Computed values

Formula; Space group; System; Method; Remark; Result; observed
CsCrTe2(11-20); R-3m, rhombohedral; 8.3 Å film; r2SCAN; -; IP 3.46 eV; -
Cr; Pm-3n; (111) surface, 4.2 Å film; r2SCAN; doubtful; E_vac − EF 3.44 eV; Cr (Im-3m): work function = 4.51 eV (mean of several measurements)
CsRbAg2HfSe4; P2, monoclinic; neutral vacancy on the hafnium sublattice, 36-atom cell; r2SCAN; -; "mean outward relaxation of the nearest neighbours around the defect -0.295 Å; maximum atomic displacement in the host lattice 1.102 Å"; -
TiAlN2; I-42d; neutral Al vacancy, 32-atom cell, from the pure elements; WC; doubtful: it includes the strain energy of another functional's geometry; formation enthalpy 2.08 eV; -
Mg3Ag2Ga9; Immm; -; SG4; -; D(E) averaged from about 0.4 eV below to about 0.4 eV above EF 0.294 states/eV per atom; -
1T-TiSe2; P-3m1; Si substituting for Ti, 1 in 9; rVV10; -; D(E) averaged from about 0.4 eV below to about 0.4 eV above EF 0.371 states/eV per atom; -
Ti3VPd8; C2/m; -; HSE06; -; "D(E) averaged from about 0.4 eV below to about 0.4 eV above EF 0.429 states/eV per atom; spin polarization near EF -4.06 %; maximum site-projected spin moment 2.074 μ_B"; -
Ti3PtSi4; Pm, monoclinic; -; HISS; -; D(E) averaged from about 0.4 eV below to about 0.4 eV above EF 0.381 states/eV per atom; -